PET-OMAD-S (machine-learned potential) predicts that cubic CdTe4Zn3 in Pm-3m (remark: doubtful: the cell and its end members may not have kept one structure) has an energy of mixing ΔE_mix (reference states: CdTe and ZnTe, both in space group Fm-3m) of 24.66 meV atom⁻¹.